Calculated properties

With DFT-r2SCAN, we obtain for interstitial carbon in the Σ5 (210)[001] symmetrical tilt grain boundary of face-centred cubic Cu (one C atom per 0.14 nm² of boundary, pulled along its normal at 0 K with the lateral lattice held, 30-site bicrystal 3.6 Å across at its narrowest with boundaries 12 Å apart, strain counted from the clean bicrystal's length) (remark: not fully relaxed) a centre-to-nearest-nucleus radius of the biggest void at 24% elongation of 2.4 angstrom and a maximum sideways shift between adjacent atoms at a strain of 24% of 1.9 angstrom.